Al2 Ga1 N4 Sc1 (Pm), Cd incorporated on the Al sublattice (site 2 of 2), 1 of 8 replaced | GGA-PBEsol (remark: doubtful: the moment doesn't fit the electron count, so bands are partly filled on this k-mesh) | total spin moment m_s of the cell: 0.782 Bohr magnetons | maximum local spin moment: 0.130 Bohr magnetons
rocksalt rubidium bromide, S incorporated on the Br sublattice, 12.5% S doping | r²SCAN | total spin moment m_s of the cell: 1 Bohr magnetons | maximum local spin moment: 0.524 Bohr magnetons
molybdenum disulfide, In incorporated on the Mo sublattice in a sheet, 1 of 12 replaced | GGA-PBE (remark: doubtful: the moment doesn't fit the electron count, so bands are partly filled on this k-mesh) | total spin moment m_s of the cell: 1.5 Bohr magnetons | maximum local spin moment: 0.161 Bohr magnetons
In2Ga2SSe3 (P3m1), Zn substituting for In (next to 1 Ga and 3 Se), 1 in 8 | PBE+D3(BJ) (remark: doubtful: the moment doesn't fit the electron count, so bands are partly filled on this k-mesh) | total spin moment m_s of the cell: 0.554 Bohr magnetons | maximum local spin moment: 0.031 Bohr magnetons
N-phase sodium niobate, Zn incorporated on the Na sublattice, 25% Zn doping | GGA-PBEsol (remark: doubtful) | total spin moment m_s of the cell: 0.101 Bohr magnetons | maximum local spin moment: 0.027 Bohr magnetons
Hf1 S8 Ti2 Zr1 (Pm), Ta incorporated on the Ti sublattice (site 1 of 2), 1 of 4 replaced | GGA-PBE (remark: doubtful: the moment doesn't fit the electron count, so bands are partly filled on this k-mesh) | total spin moment m_s of the cell: 0.845 Bohr magnetons | maximum local spin moment: 0.331 Bohr magnetons
Li1 Na1 O6 Ta2 (R3), Sn incorporated on the Ta sublattice (site 2 of 2), 1 of 8 replaced | GGA-PBEsol (remark: doubtful) | total spin moment m_s of the cell: 0.997 Bohr magnetons | maximum local spin moment: 0.094 Bohr magnetons
Al6 N8 Si1 Zn1 (Pm), neutral Al vacancy (site 1 of 4), cell size N_atoms = 32 | r²SCAN | total spin moment m_s of the cell: 3 Bohr magnetons | maximum local spin moment: 0.577 Bohr magnetons
cobalt aluminate (Fd-3m), neutral Al vacancy, cell size N_atoms = 28 | r2SCAN+rVV10 (remark: doubtful) | total spin moment m_s of the cell: 0.002 Bohr magnetons | maximum local spin moment: 2.961 Bohr magnetons
S7 Se1 Sn2 Zr2 (P3m1), Sb incorporated on the Sn sublattice (site 1 of 2), 25% Sb doping | DFT-LDA (remark: doubtful) | total spin moment m_s of the cell: 0.229 Bohr magnetons | maximum local spin moment: 0.096 Bohr magnetons
Cd1 S3 Zn2 (R3), neutral Zn vacancy (site 2 of 2), cell size N_atoms = 24 | GGA-PBE (remark: doubtful: the moment doesn't fit the electron count, so bands are partly filled on this k-mesh) | total spin moment m_s of the cell: 1.42 Bohr magnetons | maximum local spin moment: 0.156 Bohr magnetons
vacancy-ordered double perovskite cesium hexachloroplatinate, neutral Cs vacancy, cell size N_atoms = 36 | GGA-PBE (remark: doubtful) | total spin moment m_s of the cell: 0.021 Bohr magnetons | maximum local spin moment: 0.002 Bohr magnetons